DFT results

| Crystal | Case | Theory | Remark | E(2 OH) − E(intact molecule) [eV] |
|---|---|---|---|---|
| one added water molecule (whole or as two hydroxyls) in amorphous Ga-Zn oxide (Ga:Zn = 1:1) | at a site beside a void where it rests at charge 0 as two hydroxyls, with O bonded to Zn at 2.10 Å, Zn at 2.16 Å, Ga at 2.16 Å, and O bonded to Ga at 1.88 Å, Zn at 2.17 Å, Zn at 2.44 Å | HSE06 | a learned potential made the glass; not checked against measurements, and a related check on crystals missed; one site in one model | -0.38 |